First-principles data

| Formula | Space group | System | Functional | Result |
|---|---|---|---|---|
| Al2In3P3Sb2 | Cm | - | PET-MAD-S 1.6 (machine-learned potential) | incompressibility 59 GPa |
| tantalum monocarbide | - | (110) surface slab, about 10 Å thick, with Zr for the outermost Ta | PW91 | calculated bandgap 0.0 eV |